First-principles data

When the gas-phase dissociative ionization e⁻ + ZnEt(NMe2) → ZnEt + NMe2⁺ (rearranged) + 2 e⁻ is calculated with r2SCAN-D4//ωB97X-D3(BJ) (remark: not checked against measurements), the thermochemical threshold energy at 0 K is 8.67 eV.
We ran ωB97M-V//ωB97X-D3(BJ) on the gas-phase dissociative ionization e⁻ + FeCp(SiH3)(CO) → Fe(SiH3)(CO)⁺ (rearranged) + Cp + 2 e⁻ (remark: not checked against measurements; a ground state's spin is unsure; spin-contaminated) and found that its thermochemical threshold energy at 0 K is 10.70 eV.
We ran CCSD(T)//ωB97X-D3(BJ) on the gas-phase dissociative ionization e⁻ + Fe(acac) → Fe + acac⁺ (rearranged) + 2 e⁻ (acac: acetylacetonato) (remark: not checked against measurements; a ground state's spin is unsure) and found that its thermochemical threshold energy at 0 K is 11.94 eV.
When the gas-phase dissociative electron attachment e⁻ + TiCl3(hfac) → TiCl2(hfac) + Cl⁻ (hfac: hexafluoroacetylacetonato) is calculated with B2GP-PLYP-D3(BJ)//ωB97X-D3(BJ) (remark: not checked against measurements), the thermochemical threshold energy at 0 K is -0.24 eV.
When the gas-phase dissociative ionization e⁻ + AlMe(NMe2)2 → AlMe(NMe2) + NMe2⁺ (rearranged) + 2 e⁻ is calculated with PBE0-D3(BJ)//ωB97X-D3(BJ) (remark: not checked against measurements), the thermochemical threshold energy at 0 K is 9.58 eV.
When the gas-phase dissociative ionization e⁻ + Hdmamp → CH3C(CH2)(CH3)OH + NMe2⁺ (rearranged) + 2 e⁻ (parent molecule: 1-dimethylamino-2-methyl-2-propanol) is calculated with r2SCAN-D4//ωB97X-D3(BJ), the thermochemical threshold energy at 0 K is 8.94 eV.
When the gas-phase dissociative electron attachment e⁻ + SiF4(NHMe2) → SiF3(NHMe2)⁻ (as loosely held pieces) + F is calculated with CCSD(T)//ωB97X-D3(BJ) (remark: not checked against measurements), the thermochemical threshold energy at 0 K is 4.85 eV.
We ran PBE0-D3(BJ)//ωB97X-D3(BJ) on the gas-phase dissociative ionization e⁻ + Zr(NH2)(NMe2)2 → Zr(NH2)(NMe2) + NMe2⁺ (rearranged) + 2 e⁻ (remark: not checked against measurements; a ground state's spin is unsure) and found that its thermochemical threshold energy at 0 K is 9.80 eV.
When the gas-phase dissociative ionization e⁻ + TaCl4(OMe) → TaCl4 + OCH3⁺ (rearranged) + 2 e⁻ is calculated with CCSD(T)//ωB97X-D3(BJ) (remark: not checked against measurements), the thermochemical threshold energy at 0 K is 11.32 eV.
We ran ωB97M-V//ωB97X-D3(BJ) on the gas-phase dissociative ionization e⁻ + ScCp2(SH) → ScCp(SH)⁺ + Cp + 2 e⁻ (remark: not checked against measurements) and found that its thermochemical threshold energy at 0 K is 10.28 eV.
When the gas-phase dissociative electron attachment e⁻ + PH2(NiPr2) → PH2⁻ + NiPr2 is calculated with CCSD(T)//ωB97X-D3(BJ) (remark: not checked against measurements), the thermochemical threshold energy at 0 K is 1.50 eV.
When the gas-phase dissociative electron attachment e⁻ + As(SMe)3 → As(SMe)2 + SMe⁻ is calculated with ωB97M-V//ωB97X-D3(BJ) (remark: not checked against measurements), the thermochemical threshold energy at 0 K is 0.63 eV.
We ran PBE0-D3(BJ)//ωB97X-D3(BJ) on the gas-phase ion-pair formation e⁻ + W(CO)5(NMe3) → W(CO)4(NMe3)⁻ + CO⁺ + e⁻ (remark: not checked against measurements) and found that its thermochemical threshold energy at 0 K is 14.51 eV.
We ran CCSD(T)//ωB97X-D3(BJ) on the gas-phase dissociative ionization e⁻ + CuCp(N2) → Cu(N2) + Cp⁺ + 2 e⁻ (remark: not checked against measurements; some of this molecule's thresholds have a large triples correction; a ligand is only loosely held, with no true bond) and found that its thermochemical threshold energy at 0 K is 12.25 eV.
We ran B2GP-PLYP-D3(BJ)//ωB97X-D3(BJ) on the gas-phase dissociative ionization e⁻ + Hf(NMe2)2(OH) → Hf(NMe2)(OH) + NMe2⁺ (rearranged) + 2 e⁻ (remark: not checked against measurements) and found that its thermochemical threshold energy at 0 K is 9.51 eV.
When the gas-phase ion-pair formation e⁻ + InH(NMe2)2 → InH(NMe2)⁻ + NMe2⁺ (rearranged) + e⁻ is calculated with ωB97M-V//ωB97X-D3(BJ) (remark: not checked against measurements), the thermochemical threshold energy at 0 K is 6.58 eV.
We ran CCSD(T)//ωB97X-D3(BJ) on the gas-phase dissociative ionization e⁻ + ZnH(SMe) → ZnH + SMe⁺ (rearranged) + 2 e⁻ (remark: not checked against measurements) and found that its thermochemical threshold energy at 0 K is 11.34 eV.
When the gas-phase dissociative ionization e⁻ + CrO2(OEt)2 → CrO(OEt)2 + O⁺ + 2 e⁻ is calculated with ωB97M-V//ωB97X-D3(BJ) (remark: not checked against measurements; the double hybrid and the other functionals disagree), the thermochemical threshold energy at 0 K is 17.83 eV.
When the gas-phase dissociative electron attachment e⁻ + Y(NH2)(OEt)2 → Y(NH2)(OEt) + OEt⁻ is calculated with r2SCAN-D4//ωB97X-D3(BJ) (remark: not checked against measurements), the thermochemical threshold energy at 0 K is 3.07 eV.
We ran B2GP-PLYP-D3(BJ)//ωB97X-D3(BJ) on the gas-phase ion-pair formation e⁻ + GeMe(NMe2) → GeMe⁻ + NMe2⁺ (rearranged) + e⁻ (remark: not checked against measurements) and found that its thermochemical threshold energy at 0 K is 8.34 eV.
We ran PBE0-D3(BJ)//ωB97X-D3(BJ) on the gas-phase dissociative electron attachment e⁻ + InMe(NMe3) → In(NMe3)⁻ (as loosely held pieces) + CH3 (remark: not checked against measurements) and found that its thermochemical threshold energy at 0 K is 2.07 eV.
We ran CCSD(T)//ωB97X-D3(BJ) on the gas-phase DEA channel MnBr(CO)₃ + e⁻ → MnBr(CO)₂⁻ + CO (remark: not checked against measurements; some of this molecule's thresholds have a large triples correction; a ground state's spin is unsure) and found that its thermochemical threshold energy at 0 K is -0.54 eV.
We ran PBE0-D3(BJ)//ωB97X-D3(BJ) on the gas-phase dissociative ionization e⁻ + Cu(Me-amd)2 → Cu(Me-amd)⁺ + Me-amd + 2 e⁻ (Me-amd: N,N'-dimethylacetamidinato) (remark: not checked against measurements) and found that its thermochemical threshold energy at 0 K is 9.63 eV.
When the gas-phase dissociative ionization e⁻ + V(OH)(OEt)3 → V(OH)(OEt)2 + OEt⁺ (rearranged) + 2 e⁻ is calculated with B2GP-PLYP-D3(BJ)//ωB97X-D3(BJ) (remark: not checked against measurements), the thermochemical threshold energy at 0 K is 9.98 eV.